First-principles data

rhombohedral Hf2CSn (space group R3m) by hybrid DFT (HSE06) → DOS within ~0.2 eV of E_F 0.282 states/eV per atom, average electron speed at the Fermi level 7.795 10⁵ m/s
rhombohedral HfTi6Sn4(10-11) surface (space group R-3m), 4.8 Å thick by DFT (r2SCAN) → specific surface energy 1.54 J m-2
MgW4Ir5 (space group P4/mmm) by DFT (r2SCAN) (remark: doubtful) → DOS within ~0.4 eV of E_F 0.532 states/eV per atom
GaSc2Al2N5 (space group C2/m) by DFT-PBEsol → ΔH_f -1.36 eV per atom